DFT results

At the optB88-vdW//rev-vdW-DF2 level, the Al-terminated γ-TiAl(110) surface with adsorbed Al(N(CH3)2)F2 (remark: the same calculation in rev-vdW-DF2 missed its lab check) shows an adsorption energy ΔE_ads (exothermic negative) of -2.56 eV and a formation energy E_f with respect to solid aluminum and gaseous CH4, NH3, HF and H2 of -3.89 eV.
At the LAK with a full core hole on r²SCAN geometries level, an O atom (neighbours Ga at 1.89 Å (which has 4 O), In at 2.12 Å (6 O), Zn at 2.17 Å (4 O), In at 2.19 Å (5 O); 2.78 Å from the defect) at an O vacancy (charge 0; the missing O was bonded to 1 In, 1 Ga and 2 Zn; nearest metals In at 1.7 Å, Zn at 1.9 Å, Zn at 2.1 Å, Ga at 2.6 Å and In at 3.3 Å) in non-crystalline InGaZnO4 (remark: such values missed their lab check; a learned potential made the glass) shows a ΔE_onset (O K-edge XAS, relative to the same atom without the defect) of -0.17 eV and an O K-edge NEXAFS centroid shift referenced to the same atom without the defect of -0.05 eV.
At the RPBE//rev-vdW-DF2 level, the reaction AlI3* + RhCl3* → AlClI3* + RhCl2* on Al/Rh-terminated RhAl(110) (remark: close to its periodic image, so may depend on the cell's size; further bonds break past the saddle) shows an activation energy relative to the separately adsorbed reactants of 0.58 eV.
According to HSE06, complex of Ti_W and a nearby H adatom in unsupported monolayer 2H-WSe2 has an equilibrium charge state at midgap of -1 e, a highest stable charge state of 0.00 e and a minimum stable defect charge q_min of -1 e.
According to r²SCAN with semicore states, an O atom (bonded to 3 In and 1 Ga at 1.86 to 2.27 Å) in amorphous In-Ga oxide (In:Ga = 3:1) (defect-free, quenched sample 2) (remark: such values missed their lab check; a learned potential made the glass) has a ¹⁷O quadrupole coupling C_Q (eQV_zz/h) of -1.91 MHz.
At the r2SCAN level, the H-P pair (interstitial H and P on Cu's site) in Cu (space group Fm-3m) (108-site supercell, 4.01 Å apart, sharing 1 host neighbour, H beside 6 Cu) shows an off-center displacement of P of 0.02 Å.
At the HSE06 (relaxed in HSE06) level, an interstitial N2 molecule in amorphous In-Ga-Zn oxide (In:Ga:Zn = 1:4:1) (next to a cavity, relaxed structure at charge 0: N2 molecule bound to In through one N at 2.48 Å, other N not metal-bound, EF at CBM, vs. N2(g)) (remark: a learned potential made the glass; not checked against measurements; without dispersion; one site in one model) shows a formation energy at charge 0 of 1.74 eV.
At the ωB97M-V//r²SCAN+rVV10 level, hexafluorobutadiene adsorbed on α-cristobalite SiO2(101) with 4.9 single silanols per nm² (0.61 intact molecules per nm²) (remark: the same calculation in r2SCAN+rVV10 missed its lab check) shows an adsorbate binding energy Eb (more negative = stronger binding) of -0.55 eV.